Simulation summary

As dangling bond (backed by two Ga and one In) with added OH near the interface of Al2O3 on In0.5Ga0.5As(110), d = 0.6 Å into In0.5Ga0.5As, measured from interface 1 (Al2O3 on the upper (110) face of In0.5Ga0.5As) / r²SCAN (remark: one site in one model; the defect moves or rebonds away from this site; the site was built around H, so may be tight; a lower structure may be missing; the passivant doesn't stay bonded at the defect; its depth differs with its charge; not checked against measurements) / ΔE_rxn for passivation against O2 and H2 molecules at a mid-gap E_F of In0.5Ga0.5As (negative exothermic): -3.15 eV / passivation reaction energy (negative if exothermic) from H2O, releasing 1/2 H2, Fermi level at mid-gap of In0.5Ga0.5As: -0.67 eV
N3≡Ga• + OH near the polar-face Si3N4/Al0.25Ga0.75N interface, Al0.25Ga0.75N side of interface 1 with Si3N4 (Al0.25Ga0.75N(0001), metal polarity), distance 0.6 Å / r²SCAN (remark: one site in one model; the site was built around H, so may be tight; a lower structure may be missing; the passivant also bonds to other atoms; its depth differs with its charge; not checked against measurements) / ΔE_rxn for passivation against O2 and H2 molecules at a mid-gap E_F of Al0.25Ga0.75N (negative exothermic): -4.32 eV / passivation reaction energy (negative if exothermic) from H2O, releasing 1/2 H2, Fermi level at mid-gap of Al0.25Ga0.75N: -1.83 eV
a Si dangling bond (backed by two N and one O) with added OH near the interface of Si2N2O on Si(001), 3.4 Å into the amorphous Si2N2O from interface 2 / HSE (remark: one site in one model; the site was built around H, so may be tight; a lower structure may be missing; the passivant also bonds to other atoms; not checked against measurements) / E_pass with O2 and H2 molecules, E_F at midgap of Si, negative means exothermic: -3.07 eV / energy of passivation by H2O with elimination of 1/2 H2 (E_F midway between the Si VBM and CBM, negative if exothermic): -0.46 eV
N3≡Ga• + OH near the polar-face SiO2/Al0.25Ga0.75N interface, Al0.25Ga0.75N side of interface 1 with SiO2 (Al0.25Ga0.75N(0001), metal polarity), distance 0.5 Å / HSE (remark: one site in one model; the site was built around H, so may be tight; a lower structure may be missing; the passivant also bonds to other atoms; not checked against measurements) / ΔE_rxn for passivation against O2 and H2 molecules at a mid-gap E_F of Al0.25Ga0.75N (negative exothermic): -3.57 eV / passivation reaction energy (negative if exothermic) from H2O, releasing 1/2 H2, Fermi level at mid-gap of Al0.25Ga0.75N: -0.96 eV